First-principles data

KTe₂Y (#166), carriers: electrons
functional: PBEsol, with HSE06's band energies
electron density-of-states effective mass (HSE06): 1.34 mₑ

CsRhTe₂ (#166), carriers: electrons
functional: PBEsol, with HSE06's band energies
electron density-of-states effective mass (HSE06): 0.94 mₑ

HoNaS₂ (#166), carriers: electrons
functional: PBEsol, with HSE06's band energies
electron density-of-states effective mass (HSE06): 1.28 mₑ